Simulation summary

Calculations on Bi2O(SeO4)2 (P-1, #2) with r2SCAN + spin-orbit coupling yield a spin splitting of the valence band of 0.00 meV, a VB spin-splitting coefficient α of 0.00 eV Å, a CB spin splitting of 0.00 meV and a spin-splitting coefficient αCB of 0.00 eV Å.
Calculations on LuPd2Si2 (I4/mmm, #139) with r²SCAN yield a modulus of the palladium nuclear quadrupole coupling e²Qq/h of 19.9 MHz, a position of the highest-frequency peak in the palladium NQR spectrum of 5.96 MHz, an electric field gradient (EFG) Vzz at silicon nuclei of 0.07 ×10²¹ V/m² and an electric field gradient asymmetry η at the silicon nucleus of 0.00.
With r2SCAN+rVV10, we obtain for BOS (Pm) a nearest-neighbour bond length d(B–O) of 1.37 Å and a nearest-neighbour bond length d(B–S) of 1.84 Å.
With r2SCAN+rVV10, we obtain for TcHBrCl6 (P1, #1) an electron DOS mass mde of 11 mₑ, a Nc at 300 K of 8.8e+20 cm⁻³, an energy separation to the next conduction band of the same spin of 0.04 eV, a hole mass of 19 mₑ, a DOS effective mass m*_DOS (holes) of 13 mₑ and an effective density of states for holes at T = 300 K of 1.2e+21 cm⁻³.
Calculations on ScMg6Zr (P4/mmm, #123) with r²SCAN (remark: metallic, and in good metals electrons carry most of the heat) yield a ratio of bulk modulus to shear modulus of 1.73, a compressional wave velocity of 5.84 km/s, a transverse speed of sound of 3.33 km/s, an average acoustic velocity of 3.71 km/s, a Debye temperature of 391 K and a minimal lattice thermal conductivity (k_min) of 0.87 W/m-K.
Calculations on Sc2ZrNi4Ge4 (Immm, #71) with r²SCAN yield a Sc 3d PDOS at EF (states/eV/Sc atom) of 0.52, a Zr 4d PDOS at EF (states/eV/Zr atom) of 0.97, a Ni 3d PDOS at EF (states/eV/Ni atom) of 0.69, a Ge 4s PDOS at EF (states/eV/Ge atom) of 0.014 and a Ge 4p PDOS at EF (states/eV/Ge atom) of 0.28.
With r²SCAN, we obtain for TaNbInC (P-6m2, #187) a Ta 5d PDOS at EF (states/eV/Ta atom) of 0.63, a Nb 4d PDOS at EF (states/eV/Nb atom) of 0.73, an In 5s PDOS at EF (states/eV/In atom) of 0.004, an In 5p PDOS at EF (states/eV/In atom) of 0.13 and a C 2p PDOS at EF (states/eV/C atom) of 0.063.
Calculations on Pb2Sb2O7 (Fd-3m) with r²SCAN yield a Curie temperature (Tc) of 37 K, a T_ord (mean field) of 67 K, an asymptotic Curie temperature of 67 K and a spin wave (SW) bandwidth WSW of 481 meV.